{"compound": "HfO2(001) (monoclinic, aminated, 3.8 bridging NH2 + 3.8 bridging OH per nm²)", "system": "surface Hf atom (bonded to 6 O and N, and to F of the adsorbate; 1.5 Å below the adsorbate-free surface's top heavy atom) beside intact adsorbed BF3, coverage 0.95 per nm²", "method": "PBEsol ΔSCF on r2SCAN+rVV10 geometries", "remark": "its lab check passed, but had no case like this; the surface is metastable, as it has a lower form; less sure for a transition metal in a compound", "core-level Hf 4f7/2 binding-energy shift (relative to the substrate's own line) [eV]": 0.36}